With HSE06 with spin-orbit coupling, we obtain for PbBiO2Br (space group Amm2) an excess of the least direct gap over the band gap with spin-orbit coupling in HSE06 of 0.29 eV and a valley splitting of the valence edge in HSE06 of 66 meV.

Calculations on alpha-HfNI with HSE06 with spin-orbit coupling yield an excess of the least direct gap over the band gap with spin-orbit coupling in HSE06 of 0.00 eV.

Calculations on monoclinic PbHg2SeS2 (space group C2) with HSE06 with spin-orbit coupling yield an excess of the least direct gap over the band gap with spin-orbit coupling in HSE06 of 0.59 eV and a valley splitting of the valence edge in HSE06 of 52 meV.

With HSE06 with spin-orbit coupling, we obtain for trigonal SrBiTe2Br (space group P3m1) an excess of the least direct gap over the band gap with spin-orbit coupling in HSE06 of 0.11 eV and a valley splitting of the valence edge in HSE06 of 194 meV.

With HSE06 with spin-orbit coupling, we obtain for orthorhombic HIO3 (space group P212121) an excess of the least direct gap over the band gap with spin-orbit coupling in HSE06 of 0.09 eV and a valley splitting of the valence edge in HSE06 of 40 meV.

With HSE06 with spin-orbit coupling, we obtain for tetragonal Li2BaGeSe4 (space group I-42m) an excess of the least direct gap over the band gap with spin-orbit coupling in HSE06 of 0.00 eV, an overall share of the valence edge's spins on one axis in HSE06 of 50 % and a valley splitting of the valence edge in HSE06 of 0.000 meV.

Calculations on rhombohedral TlCdAsTe3 (space group R3m) with HSE06 with spin-orbit coupling yield an excess of the least direct gap over the band gap with spin-orbit coupling in HSE06 of 0.22 eV and a valley splitting of the valence edge in HSE06 of 170 meV.